With HSE06, we obtain for an isolated sheet of Ge₂SbSe₃ (No. 11) (layer count 2) a mean density of states in a window of roughly ±0.2 eV centred on E_F of 0.169 states/eV per atom.
With HSE06, we obtain for the (10-10) surface of Sc2RuAl3 (P63/mmc) (13.7 Å film) a mean density of states in a window of roughly ±0.2 eV centred on E_F of 0.489 states/eV per atom.
With LDA, we obtain for Ir₃Si₂(11-20) (No. 164) (thickness t = 6.0 Å) a mean density of states in a window of roughly ±0.2 eV centred on E_F of 0.618 states/eV per atom.
Calculations on a (100) film of HfMo2Ga2 (about 10 Å thick (on the ordered crystal's own axes)) with BEEF-vdW yield a mean density of states in a window of roughly ±0.2 eV centred on E_F of 0.726 states/eV per atom.
With PBEsol, we obtain for Ti₆RuFe(100) (No. 139) (thickness t = 4.2 Å) a mean density of states in a window of roughly ±0.2 eV centred on E_F of 1.330 states/eV per atom.
Calculations on RhCo(11-20) (No. 164) (thickness t = 7.8 Å) with r²SCAN yield a mean density of states in a window of roughly ±0.2 eV centred on E_F of 1.166 states/eV per atom, a spin polarisation in the vicinity of the Fermi level of -18.44 % and a maximum local spin moment of 2.154 μ_B.
With PBEsol, we obtain for TaWSi₄(110) (No. 123) (thickness t = 6.8 Å) a mean density of states in a window of roughly ±0.2 eV centred on E_F of 0.712 states/eV per atom.
With vdW-DF-cx, we obtain for YCu₄Zn₂(100) (No. 139) (thickness t = 12.7 Å) a mean density of states in a window of roughly ±0.2 eV centred on E_F of 0.390 states/eV per atom.